First-principles data

According to HSE06 on r2SCAN geometries, Ge (Fd-3m) with Sb on 0.781% of the Ge sites (3.4×10²⁰ cm⁻³) (periodic array of neutral dopants, at the undoped r2SCAN lattice, no spin-orbit coupling, conduction band edge taken at L) (remark: this method missed its lab check) has a Moss–Burstein shift from rigid-band filling of the pure host to the same electron concentration of 0.358 eV, an optical effective mass m*$_{opt}$ from rigidly filling the undoped host's conduction band with as many electrons of 0.146 m_0 and an unscreened plasma energy of the undoped host in the rigid-band approximation at the same electron concentration of 1.80 eV.

According to r²SCAN, InAs (F-43m) with Se on 1.56% of the As sites (2.8×10²⁰ cm⁻³) (periodic array of neutral dopants, at the undoped r2SCAN+rVV10 lattice, no spin-orbit coupling) (remark: the same calculation in HSE06 missed its lab check) has a Moss–Burstein shift from rigid-band filling of the pure host to the same electron concentration of 1.291 eV, an optical effective mass m*$_{opt}$ from rigidly filling the undoped host's conduction band with as many electrons of 0.233 m_0 and an unscreened plasma energy of the undoped host in the rigid-band approximation at the same electron concentration of 1.28 eV.

At the r²SCAN level, Ti-substituted InGaZnO$_{4}$ (R3m, 25% of the Ga sublattice, 3.1×10²¹ cm⁻³) (crystal with separate Ga and Zn layers, neutral dopants in a periodic supercell, undoped r2SCAN lattice parameters, without SOC) (remark: the same calculation in HSE06 missed its lab check; dopant states pin the Fermi level, so the carrier count is an estimate) shows a Moss–Burstein shift from rigid-band filling of the pure host to the same electron concentration of 1.470 eV, an optical effective mass m*$_{opt}$ from rigidly filling the undoped host's conduction band with as many electrons of 0.510 m_0 and an unscreened plasma energy of the undoped host in the rigid-band approximation at the same electron concentration of 2.08 eV.

At the r²SCAN level, GaAs (F-43m) at a substitutional Se doping level of 3.4×10²⁰ cm⁻³ (As-site dopant fraction x = 1.56%) (neutral dopants arranged periodically, fixed undoped r2SCAN cell, without spin-orbit interaction) (remark: the same calculation in HSE06 missed its lab check) shows a Moss–Burstein shift from rigid-band filling of the pure host to the same electron concentration of 0.667 eV, an optical effective mass m*$_{opt}$ from rigidly filling the undoped host's conduction band with as many electrons of 0.176 m_0 and an unscreened plasma energy of the undoped host in the rigid-band approximation at the same electron concentration of 1.64 eV.